First-principles data

Task: estimate the transition-state theory on r²SCAN+rVV10 result for the reaction O-H* + RuCpEt(CO)2 → O-RuEt(CO)2* + CpH (RuCpEt(CO)2 = dicarbonyl(cyclopentadienyl)(ethyl)ruthenium) at a full inhibitor layer of (dimethylamino)trimethylsilane (bound by SiMe3(NMe2) + H* → SiC3H9* + C2H7N; 0.7 per nm²) on methylated a-SiO2 representing SiOCH, with surface densities of 2.8 nm⁻² for Si-CH3 and 1.4 nm⁻² for OH (cell footprint 1.45 nm², gas pressure set to 10 Pa) (remark: not checked against measurements; one patch of a glass that a learned potential made; the slab may have a lower form; with estimated vibrations).
Answer: log10 of the rate coefficient for desorption of the gaseous product in s⁻¹ at 250 °C 9.4 and log10 of the reaction probability per impingement at T = 250 °C -16.2